* monoclinic HfO2(001) on amorphous SiO2, Hf atom (bonded to 5 O at 1.97 to 2.20 Å; 2.0 Å from the defect's centre; 1.8 Å into the monoclinic HfO2 from the interface) at an O vacancy (charge -2; 3.5 Å into the monoclinic HfO2 from the interface) in a stack: r2SCAN ΔSCF on HSE06 geometries (remark: atoms' shifts narrowly missed their lab check; one small model of the interface; the frozen core made Hf's shifts 21% too large in test molecules) XPS binding-energy shift of Hf 4f from the same atom's defect-free value -2.19 eV
* HfO$_{2}$/SiO$_{2}$/(001) Si heterostructure, Hf atom (bonded to 6 O at 2.02 to 2.31 Å; 2.2 Å from the defect's centre; 1.3 Å into the amorphous HfO2 from the SiO2/HfO2 interface nearest the channel's upper face) at an O vacancy (charge +2; 0.1 Å into the amorphous HfO2 from the SiO2/HfO2 interface nearest the channel's upper face) in a stack: r2SCAN ΔSCF on HSE06 geometries (remark: atoms' shifts narrowly missed their lab check; one small model of the interface; includes a wider rearrangement of the stack; atoms move off their sites; a final state kept from drawing electrons into an empty level; the frozen core made Hf's shifts 21% too large in test molecules) Hf 4f CLS vs. mean BE inside defect-free a-HfO$_{2}$ 0.33 eV
* rhombohedral perovskite LaAlO$_{3}$, $\mathrm{Ca_{La}}$–$\mathrm{Hf_{Al}}$, charge 0, atom: Hf with 6 O at 2.00 to 2.04 Å, part of the defect: HSE06 ΔSCF on r2SCAN geometries (remark: such values missed their lab check, which had only other elements; the frozen core may make Hf's shifts 10 to 20% too large) Hf 4f binding energy minus that of hafnium substituting for aluminum in charge state +1 -0.15 eV
* Hf$_{0.5}$Zr$_{0.5}$O$_{2}$ (orthorhombic, (100) orientation) on SiO$_{2}$ (amorphous), Hf atom (bonded to 2 F at 1.92 to 2.14 Å and 4 O at 1.95 to 2.25 Å; bonded to the added F; 0.9 Å into the orthorhombic Hf0.5Zr0.5O2 from the interface) at an O vacancy with added 2 F (charge 0; at the interface) in a stack: HSE06 ΔSCF (remark: atoms' shifts narrowly missed their lab check; one small model of the interface; the alloy is an ordered stand-in; the frozen core made Hf's shifts 21% too large in test molecules) XPS binding-energy shift of Hf 4f from the same atom's defect-free value -0.04 eV
* amorphous HfO2 on amorphous InGa3Zn2O8, Hf atom (bonded to 5 O at 1.99 to 2.15 Å; 2.0 Å from the defect's centre; 0.6 Å into the amorphous HfO2 from the interface) at an O vacancy (charge 0; 2.0 Å into the amorphous HfO2 from the interface) in a stack: r2SCAN ΔSCF on HSE06 geometries (remark: atoms' shifts narrowly missed their lab check; one small model of the interface; this charge may be bound only by the small cell; the frozen core made Hf's shifts 21% too large in test molecules) Hf 4f CLS vs. mean BE inside defect-free a-HfO$_{2}$ -0.94 eV
* amorphous HfO2 on amorphous In2O3, Hf atom (bonded to 5 O at 2.03 to 2.37 Å and 1 N at 2.12 Å; bonded to the added N; 0.5 Å into the amorphous HfO2 from the interface) at an O vacancy with added N (charge -1; at the interface) in a stack: HSE06 ΔSCF (remark: atoms' shifts narrowly missed their lab check; one small model of the interface; the frozen core made Hf's shifts 21% too large in test molecules) Hf 4f CLS vs. mean BE inside defect-free a-HfO$_{2}$ -0.75 eV
* bixbyite Y$_{2}$O$_{3}$, $\mathrm{Ca_{Y}}$–$\mathrm{Hf_{Y}}$, charge 0, on the Y site with 6 O at 2.25 to 2.33 Å and the Y site with 6 O at 2.28 Å, atom: Hf with 6 O at 2.05 to 2.21 Å, part of the defect: HSE06 ΔSCF on r2SCAN geometries (remark: such values missed their lab check, which had only other elements; the frozen core may make Hf's shifts 10 to 20% too large) Hf 4f binding energy minus that of hafnium substituting for yttrium in charge state +1 -0.37 eV
* HfO$_{2}$/Si(001) interface, Hf atom (bonded to 5 O at 1.99 to 2.24 Å; 2.1 Å from the defect's centre; 3.0 Å into the amorphous HfO2 from the interface) at an O vacancy (charge 0; 3.2 Å into the amorphous HfO2 from the interface) in a stack: PBEsol ΔSCF on HSE06 geometries (remark: atoms' shifts narrowly missed their lab check; one small model of the interface; the frozen core made Hf's shifts 21% too large in test molecules) Hf 4f CLS vs. mean BE inside defect-free a-HfO$_{2}$ -0.49 eV, initial-state Hf 4f CLS vs. the mean line of the defect-free a-HfO$_{2}$ interior 0.03 eV, core-hole relaxation contribution to the Hf 4f chemical shift vs. the defect-free a-HfO$_{2}$ interior average -0.52 eV
* Hf$_{0.5}$Zr$_{0.5}$O$_{2}$/SiO$_{2}$/(001) Si heterostructure, Hf atom (bonded to 5 O at 1.89 to 2.17 Å; 2.9 Å from the defect's centre; 2.8 Å into the amorphous Hf0.5Zr0.5O2 from the SiO2/Hf0.5Zr0.5O2 interface nearest the channel's lower face) at interstitial H (charge +1; 4.9 Å into the amorphous Hf0.5Zr0.5O2 from the SiO2/Hf0.5Zr0.5O2 interface nearest the channel's upper face) in a stack: PBEsol ΔSCF on HSE06 geometries (remark: atoms' shifts narrowly missed their lab check; one small model of the interface; a final state kept from drawing electrons into an empty level; the frozen core made Hf's shifts 21% too large in test molecules) Hf 4f CLS vs. mean BE inside defect-free a-Hf$_{0.5}$Zr$_{0.5}$O$_{2}$ 0.12 eV, initial-state Hf 4f CLS vs. the mean line of the defect-free a-Hf$_{0.5}$Zr$_{0.5}$O$_{2}$ interior -0.02 eV, core-hole relaxation contribution to the Hf 4f chemical shift vs. the defect-free a-Hf$_{0.5}$Zr$_{0.5}$O$_{2}$ interior average 0.14 eV
* monoclinic HfO$_{2}$(010) sandwiched between W(110) electrodes with 5.6 additional O atoms/nm², Hf atom (bonded to 6 O at 2.06 to 2.25 Å and 1 H at 2.15 Å; bonded to the added H; 2.7 Å into the monoclinic HfO2(010) from the electrode's outer plane) at interstitial H (1.3 Å outside the electrode's outer plane) in a stack: r2SCAN ΔSCF (remark: atoms' shifts narrowly missed their lab check; one small model of the interface; without the defect, a final state screened by an electron from the metal, up to 1 eV under the poorly screened one; a final state screened by an electron from the metal, up to 1 eV under the poorly screened one; the frozen core made Hf's shifts 21% too large in test molecules) XPS binding-energy shift of Hf 4f from the same atom's defect-free value 0.19 eV
* amorphous InGaZn$_{4}$O$_{7}$ with an amorphous HfO$_{2}$ overlayer, Hf atom (bonded to 6 O at 1.98 to 2.15 Å; 2.5 Å from the defect's centre; 1.2 Å into the amorphous HfO2 from the interface) at an O vacancy with added H (charge +3; 1.0 Å into the amorphous HfO2 from the interface) in a stack: PBEsol ΔSCF on HSE06 geometries (remark: atoms' shifts narrowly missed their lab check; one small model of the interface; includes a wider rearrangement of the stack; atoms move off their sites; the passivant doesn't stay bonded at the defect; the frozen core made Hf's shifts 21% too large in test molecules) XPS binding-energy shift of Hf 4f from the same atom's defect-free value 0.27 eV, Hf 4f chemical shift due to initial-state effects, relative to the same atom in the defect-free system 0.23 eV, final-state component of the Hf 4f CLS vs. the same atom in the defect-free cell 0.04 eV
* HfZrO4 (Pc), N on O's site next to Y on Zr's site, polar orthorhombic phase, Hf and Zr in alternate (001) planes, charge +2, on the O site with 2 Hf at 2.04 to 2.13 Å and 1 Zr at 2.17 Å, atom: Hf with 6 O at 2.08 to 2.22 Å and 1 N at 2.27 Å, 2.2 Å from the defect: r2SCAN ΔSCF (remark: such values missed their lab check, which had only other elements; the frozen core may make Hf's shifts 10 to 20% too large) binding-energy shift of the Hf 4f photoemission peak from its position in the defect-free material 0.19 eV, initial-state component of the hafnium 4f XPS chemical shift, referenced to the defect-free host 0.23 eV, core-hole screening component of the hafnium 4f XPS chemical shift vs. the defect-free crystal -0.04 eV
* amorphous In$_{3}$GaZn$_{2}$O$_{8}$ with an amorphous HfO$_{2}$ overlayer, Hf atom (bonded to 7 O at 2.05 to 2.52 Å; 4.7 Å from the defect's centre; 0.7 Å into the amorphous HfO2 from the interface) at an O vacancy with added H (charge +3; 1.1 Å into the amorphous In3GaZn2O8 from the interface) in a stack: r2SCAN ΔSCF on HSE06 geometries (remark: atoms' shifts narrowly missed their lab check; one small model of the interface; includes a wider rearrangement of the stack; atoms move off their sites; the passivant doesn't stay bonded at the defect; the frozen core made Hf's shifts 21% too large in test molecules) Hf 4f CLS vs. mean BE inside defect-free a-HfO$_{2}$ 0.75 eV
* beta-Si$_{3}$N$_{4}$, $\mathrm{C_{Si}}$–$\mathrm{Hf_{Si}}$, charge -2, atom: Hf with 5 N at 2.02 to 2.29 Å, part of the defect: HSE06 ΔSCF on r2SCAN geometries (remark: such values missed their lab check, which had only other elements; the frozen core may make Hf's shifts 10 to 20% too large) Hf 4f binding energy minus that of hafnium substituting for silicon in charge state 0 -0.11 eV
* a-HfO$_{2}$ on monolayer WS$_{2}$, Hf atom (bonded to 5 O at 1.91 to 2.18 Å and 1 Cl at 2.74 Å; bonded to the added Cl; 2.3 Å into the amorphous HfO2 from the interface) at an O dangling bond (backed by two Hf) with Cl in place of the O (charge 0; 1.0 Å into the amorphous HfO2 from the interface) in a stack: r2SCAN ΔSCF on HSE06+D3(BJ) geometries (remark: atoms' shifts narrowly missed their lab check; one small model of the interface; the frozen core made Hf's shifts 21% too large in test molecules) Hf 4f CLS vs. mean BE inside defect-free a-HfO$_{2}$ -0.18 eV
* monoclinic ZrO2 (P21/c), Hf on Zr's site next to interstitial O, charge -2, atom: Hf with 7 O at 2.04 to 2.33 Å, part of the defect: r2SCAN ΔSCF (remark: such values missed their lab check, which had only other elements; the frozen core may make Hf's shifts 10 to 20% too large) Hf 4f binding energy minus that of hafnium substituting for zirconium in charge state 0 -0.36 eV, Hf 4f BE shift due to initial-state effects, relative to the Hf-on-Zr defect at q = 0 -0.33 eV, final-state component of the Hf 4f CLS (vs. Hf_Zr with q = 0) -0.03 eV